Calculated properties

tetragonal PbHfF₈ in I-4m2
functional: DFT-HSE06
calculated band gap: 4.5 eV